Simulation summary

[DFT (r2SCAN)] Ru1 Si1 in No. 221, under a constant hydrostatic tension of 2 GPa, in shear on (110) along [001], other stresses relaxed, stress and strain counted from the hydrostatic state: shear stress (true) at 1.4% applied shear strain = 0.99 GPa, shear stress (true) at 3.5% applied shear strain = 2.72 GPa, shear stress (true) at 7% applied shear strain = 6.04 GPa, shear stress (true) at 10.5% applied shear strain = 9.37 GPa
[RPBE] InAs in F-43m, in hydrostatic tension: σ_hyd (tensile, mean linear strain 0.8%) = 0.97 GPa, σ_hyd (tensile, mean linear strain 2%) = 2.23 GPa, σ_hyd (tensile, mean linear strain 4%) = 3.83 GPa, σ_hyd (tensile, mean linear strain 6%) = 4.95 GPa, σ_hyd (tensile, mean linear strain 8%) = 5.67 GPa, σ_hyd (tensile, mean linear strain 10%) = 6.11 GPa
[DFT (r2SCAN)] Si1 Ti1 in No. 62, Li diffusion via vacancies, on Si's site, paired with a vacancy of Si, axes b < c < a (remark: not checked against measurements): Eb(solute–vacancy), with Eb > 0 for attraction = -0.03 eV
[DFT (PBEsol)] monoclinic HfO₂, P interstitial, charge +3: distance between P and its nearest O neighbour = 1.60 Å, spring constant for stretching between phosphorus and the closest oxygen atom = 24.1 eV/Å², interatomic distance r(P–O) to the 2nd through 3rd closest O atoms = 1.63 Å, k_stretch(P–O) for the 2nd–3rd closest O atoms to P = 18.3 eV/Å², distance between P and its nearest Hf neighbour = 2.43 Å, spring constant for stretching between phosphorus and the closest hafnium atom = 16.9 eV/Å²
[ωB97M-V//ωB97X-D3(BJ)] electron-impact ionization of gaseous WF₆(thf) releasing the atomic ion F⁺ and leaving neutral WF₅(thf), with 2 outgoing electrons, thf: tetrahydrofuran (remark: not checked against measurements): thermochemical threshold at 0 K = 21.11 eV
[DFT (PBEsol)] single Rh adatom on the Zr(0001) surface (remark: the same calculation in r2SCAN+rVV10 missed its lab check on metal adatoms; the adatom is metastable, as it's lower once it enters or rearranges the surface): Ead, free-atom reference (negative for exothermic adsorption) = -7.492 eV
[PBE0-D3(BJ)/SMD//B3LYP-D4] cleavage of the Hf–O bond of Hf(OSiH₃)₂(OH)–OSiH₃, a molecular model of hafnium silicate, by HF together with H₃O⁺ in water, 3 further explicit waters, etchant at 1 mol/L, its parts already together, a path on which the metal first binds the new group (remark: this method missed its lab check; the change with temperature is unreliable; the metal has fewer neighbors than in many solids, so may react far more easily than its film; the metal may hold too few waters; ωB97M-V's barriers on metals are below measured ones; forms with a further bridge, which can be much lower, were left out): decadic logarithm of the Eyring–Polanyi rate per bond in s⁻¹ at 80 °C with the pre-formed etchant complex at 1 mol dm⁻³ = 7.2
[r2SCAN+rVV10] a single Mo adatom at an A step (with a square microfacet) of Os(0001): dNN(Os) at the step foot = 2.48 Å, q_Bader at the step foot = 0.69 e, Hirshfeld spin moment, absolute value, at the step's foot = 0.00 Bohr magnetons
[hybrid DFT (HSE06)] β-Ga₂O₃ in No. 12, complex of Sn on the Ga site and N on the O site, in its lowest form at each charge (remark: its two charges lie on unlike sites or axes; not checked against measurements): (0/+1) thermodynamic transition level above the valence band edge = 1.72 eV, ∂(ε(+1/0) − E_VBM)/∂P = 4 meV/GPa, rate of change with pressure of EC − ET for the (+1/0) level = 43 meV/GPa
[DFT (r2SCAN)] MoP in P-6m2, Pd migration by the vacancy mechanism, on Mo's site, paired with a vacancy of Mo, rich limits set by the pure elements or spontaneous vacancies, ignoring other compounds (remark: this method missed its lab check; a structure wasn't relaxed in its final electronic state; an upper bound; diffusion in real samples may be far faster): Mo-rich activation energy for diffusion via equilibrium vacancies = 5.96 eV, P-rich activation energy for diffusion via equilibrium vacancies = 4.55 eV
[ωB97M-V//r2SCAN+rVV10] GaAs(110) with full OH coverage of the surface Ga sites and full H coverage of the surface As sites (one per site), reaction O-H* + AlMe3 → O-AlMe2* + CH4 (first ligand exchange), 1.35 nm² cell (remark: not checked against measurements): adsorption energy of the reactant before it reacts (negative values mean binding) = -1.56 eV, ΔE_rxn from the separated reactants to the separated products = -2.67 eV, ΔE_rxn from the separated reactants to the adsorbed products, prior to desorption = -2.87 eV, desorption energy of the gaseous product = 0.20 eV
[ωB97M-V//r2SCAN+rVV10 with a CCSD(T) cluster correction] stepped H-covered Si(001)-(2×1) with SB steps of the nonrebonded type, reaction SnH4(g) + H* → SnH3* + H2(g) (exchange with a surface group; the molecule's Sn atom gives one of its own H atoms to the leaving group, and takes the surface's) at a surface Si atom at a step's edge, 4.73 nm² cell (remark: not checked against measurements): adsorption energy of the reactant before it reacts (negative values mean binding) = -0.31 eV, ΔE_rxn from the separated reactants to the separated products = -0.38 eV, ΔE_rxn from the separated reactants to the adsorbed products, prior to desorption = -0.46 eV, desorption energy of the gaseous product = 0.08 eV
[HISS] Ge dangling bond (backed by two O and one Ge) with added NH2 near the interface of GeO2 on Ge(001) (model 2), 1.2 Å into the amorphous GeO2 from interface 1 (remark: one site in one model; shallow levels aren't counted; a lower structure may be missing; its depth differs with its charge): defect charge stable across the Ge bandgap = 0.00 e
[HISS] C in No. 227, Sn–vacancy pair, net spin 1 μB at charge +1 and 2 μB at charge 0 (remark: such barriers missed their lab check, and real ones can be far lower): Eb (Marcus), hole capture, q = 0 = 1.95 eV
[r2SCAN molecular dynamics] reconstructed amorphous InGaZnO₄ with OH, plus 1.7 HCl per nm², recoil ejection of Cl from the surface, kick along the outward normal to the Cl atom, which has 1 Cl-Ga bond to the surface and is outermost, 1.16 nm² cell at 0 K, one trajectory after a recoil of 5.369 eV (remark: a learned potential made the glass): potential energy change at 10.3 fs = 0.78 eV, potential energy change at 20.8 fs = 1.82 eV, potential energy change at 32.8 fs = 2.69 eV, potential energy change at 47.8 fs = 3.42 eV, potential energy change at 65.8 fs = 3.92 eV, potential energy change at 86.8 fs = 4.23 eV
[r2SCAN + T-matrix and Boltzmann transport] Mg1 O1 in No. 225, vanadium on the Mg site, charge +1, 2 unpaired electrons, no free-carrier scattering, 1e20 defects/cm³ (remark: this method missed its lab check on dopants that give free carriers; the defect's scattering is probably a little low; leaves out scattering by the defect's spin or reorientation): mode-averaged phonon-defect scattering rate at ν = 2 THz = 0.12 ns⁻¹, mode-averaged phonon-defect scattering rate at ν = 3 THz = 0.52 ns⁻¹, mode-averaged phonon-defect scattering rate at ν = 4 THz = 1.8 ns⁻¹, mode-averaged phonon-defect scattering rate at ν = 6 THz = 25 ns⁻¹, mode-averaged phonon-defect scattering rate at ν = 8 THz = 55 ns⁻¹, mode-averaged phonon-defect scattering rate at ν = 12 THz = 86 ns⁻¹
[r2SCAN+rVV10] free-standing Hf₀.₅Zr₀.₅O₂ slab (parent phase: polar orthorhombic Pca21, orientation: (011), cation layers: 8), polar axis c, Hf and Zr in alternate planes, with 1 HCl taken up on each face per 37 Å² cell (remark: not checked against measurements; the bare film is only metastable; it may have no barrier to the lower form; sensitive to the arrangement of H; only metastable): ionization potential change ΔI compared with the bare slab (bulk valence band top to vacuum level, both faces averaged) = 2.05 eV
[hybrid DFT (HSE06)] monoclinic ZrO₂, Co on the Zr site, charge +1, spin 2, about C1 symmetry, nucleus: O with 1 Co at 1.92 Å and 2 Zr at 2.08 to 2.09 Å, 1.92 Å from the atom with the most spin (remark: a lower, rearranged state exists; the ground state is unsure): PAW-sphere p spin population of the atom = -0.124 electrons
[LAK on r2SCAN geometries] amorphous In-Ga-Zn oxide (In:Ga:Zn = 1:2:1), O atom (neighbours Ga at 1.92 Å (which has 4 O), In at 2.14 Å (4 O), In at 2.17 Å (6 O); 1.97 Å from the defect) at an O vacancy with one H 3.7 Å away (charge 0; as H on metal; the missing O was bonded to 1 In and 2 Ga; the metals nearest to the vacant site are In at 1.7 Å, Ga at 1.8 Å, In at 2.7 Å, Ga at 2.8 Å and Ga at 3.2 Å) (remark: a learned potential made the glass; it may ionize in a larger cell; this form is never the stable one in HSE06): spin-up minus spin-down s-electron count in the atomic PAW sphere = 0.008 electrons, atomic p spin population (PAW sphere) = 0.082 electrons
[hybrid DFT (HSE06)] O vacancy with added H near the Al₂O₃/GaN(0001) interface, 4.8 Å into the amorphous Al2O3 from interface 1, the Ga face, (0001), of GaN against Al2O3 (remark: one site in one model; not checked against measurements): Eb (>0 bound) vs. interstitial H at 5.1 Å in a-Al₂O₃, EF = E_CBM(GaN) = 0.05 eV
[DD-PBE0 on HSE06 geometries] wurtzite AlN in No. 186, complex of Mg on the Al site and Be on the Al site, charge -1, spin 1/2, about Cs symmetry, nucleus: Mg with 4 N at 1.98 to 2.20 Å, part of the defect, 2.2 Å from the atom with the most spin: e²qQ/h for ²⁵Mg = 19.2 MHz, spin density integrated over the atom's Voronoi cell = 0.034 electrons
[DFT (PBEsol)] a 6-atom Nb cluster on bare rutile TiO2(110), lowest form found, unreacted with the surface (remark: the same calculation in r2SCAN+rVV10 missed its lab check; rests on an intact structure that is metastable against reacting with the surface; the program warned about an electronic state; a cluster reacted with the surface in this method; depends on the slab's thickness): E_f/atom, referenced to the bulk metal = 1.29 eV, per-atom atomisation energy of the adsorbed cluster into gas-phase atoms, leaving the clean slab = 6.41 eV, energy cost of dividing into two surface-bound clusters with 4 and 2 atoms = 0.72 eV, energy cost of dividing into two surface-bound clusters with 3 and 3 atoms = 2.55 eV
[RPBE//r2SCAN+rVV10] six-coordinate site of α-AlF₃(011̄2), reaction Al(CF3COO)3* → Al vacancy + Al(CF3COO)3(g) at a top Al atom (originally bonded to 6 F), 1.92 nm² cell (remark: not checked against measurements; a state may be metastable): E_des of the etch product = 1.19 eV
[optB86b-vdW on r2SCAN geometries] TaB2 in P6/mmm, interstitial Ti (remark: not checked against measurements; it pushes an atom of B off its site): solution energy of Ti relative to bulk Ti = 8.92 eV